Calculated properties

Formula, Symmetry, Case, Theory, Remark, Result, measured
S3 Sb8 Se6 Te3, -, isolated sheet, DFT (PBE), doubtful, conduction band minimum below the vacuum level 4.19 eV, -
FeCoNi, C2/m, "(100) surface, 17.8 Å film", DFT (LDA), doubtful, N(E) within ~0.2 eV of EF 1.535 states/eV per atom; spin polarization near EF 4.07 %, -
Br2 Cl3 Cs3 I1 Rb3, #35, "Se_{Br}, site fraction 1/6", hybrid DFT (HSE06), -, calculated width of the largest electronic gap close to EF 3.080 eV; calculated E_gap (HOMO-LUMO) 1.258 eV; total magnetization of the cell 1 Bohr magnetons; highest spin moment of any atom 0.759 Bohr magnetons, -
elemental silicon (Si), -, "(0 0 1) face, 8.2 Å thick hydrogen-passivated film", DFT (PBEsol), -, calculated VBM–CBM gap 1.38 eV, "bulk Si (cubic, Fd-3m): band gap = 1.12 eV (298 K)"
vanadium(II) selenide (VSe), #194, "(112̄0) face, thickness t = 7.3 Å", HSE03, not the ground state, net spin moment 1.25 μB/atom, -
C3 Ge1 Si3 Sn1, #156, "neutral V_{C} (site 2 of 3), 32-atom cell, μi = μi(pure element)", DFT (PBEsol), doubtful, E_form -1.14 eV, -
Ga4 Mg1 O8 Zn1, #216, -, DFT (PBE), -, lattice constant a 8.460 Å, -
Al1 Co2 Ti1(1 1 0) surface, #123, thickness t = 6.2 Å, DFT (PBE), -, net spin moment 0.00 μB/atom, -